{"formula": "Mn2TiGe", "sg": "Fm-3m, No. 225", "case": "double counting: fixed, bands: r2scan, kelvin: 600", "xc": "r2SCAN+DMFT at 600 K with a fixed double counting, paramagnetic", "DMFT gap in the paramagnetic phase [eV]": 0.0, "long-time μ_loc (DMFT) [Bohr magnetons]": 1.05, "instantaneous local moment from dynamical mean-field theory [Bohr magnetons]": 2.22}
{"formula": "Al(AsF6)F2", "sg": "C2/m", "xc": "r²SCAN", "mass density [g/cc]": 3.15, "E_compound − E_competing phases [meV atom⁻¹]": 4, "cohesive energy [eV/atom]": 4.22}
{"formula": "In2MoO5", "sg": "Pnma, No. 62", "xc": "r2SCAN+U", "average volume per atom [Å3/atom]": 12.4}
{"formula": "Pd3InSi4", "sg": "P-62m, No. 189", "xc": "r²SCAN", "mass density [g/cc]": 6.54, "E_compound − E_competing phases [meV atom⁻¹]": 96, "cohesive energy [eV/atom]": 4.49, "electronic DOS g(E_F) [per eV per atom]": 0.20}
{"formula": "IrSbTe4", "sg": "P2_1/c, No. 14", "xc": "r2SCAN+rVV10", "formation energy per atom [eV/atom]": -0.18}
{"formula": "MoAl4C3", "sg": "P-3m1, No. 164", "xc": "r²SCAN", "mass density [g/cc]": 4.05, "E_compound − E_competing phases [meV atom⁻¹]": 96, "cohesive energy [eV/atom]": 5.49, "electronic DOS g(E_F) [per eV per atom]": 0.17}
{"formula": "NiRuCuZn3", "sg": "Amm2, No. 38", "case": "(115) slab, spin-unpolarized", "xc": "r²SCAN", "surface energy σ [J m⁻²]": 1.85}
{"formula": "Th2GaSi3", "sg": "Imm2, No. 44", "xc": "r²SCAN", "magnetization M [μ_B/atom]": 0.00}